Simulation summary

## ordered Ga0.6Al0.4N [I-4m2, #119], Si replacing Ga (site 2 of 2), sublattice concentration 1/15
PBE results
substitution energy: 0.05 eV

## (010) IrCo2Al surface [Immm, #71], 4.1 Å slab
PBE results
density of states within about 0.2 eV of the Fermi level: 1.014 states/eV per atom
spin polarisation near the Fermi level: -32.82 %
largest spin moment on one atom: 1.527 μB

## (11-20) tungsten monophosphide surface [P-6m2, #187], 6.4 Å slab
revPBE results
remark: doubtful: it includes the strain energy of another functional's geometry
surface energy: 2.22 J/m²

## (001) monoclinic tricobalt tetraselenide surface, 5.3 Å slab
PBEsol results
surface energy: 0.96 J/m²

## (110) Hf2CN surface [P4/mmm, #123], 9.2 Å slab
PBE results
density of states within about 0.2 eV of the Fermi level: 0.188 states/eV per atom

## NbWS2Se2 [Cm], sheet, 4 layers
r²SCAN+D3(BJ) results
density of states within about 0.2 eV of the Fermi level: 0.461 states/eV per atom

## SiGeCOS [Cc]
MACE-MPA-0 (machine-learned potential) results
shear modulus (Hill average): 32.01 GPa
Young's modulus (Hill average): 77.93 GPa
highest zone-centre vibration of the computed cell: 809.0 cm⁻¹
energy of mixing from Ge2COS and Si2COS in the Cc structure: -12.74 meV/atom
Poisson's ratio (Hill average): 0.217
longitudinal speed of sound in a polycrystal: 5.334 km/s

## ZrTiN2O [Cc, #9]
r²SCAN+rVV10 results
remark: doubtful: it includes the strain energy of another functional's geometry
energy of formation: -2.29 eV per atom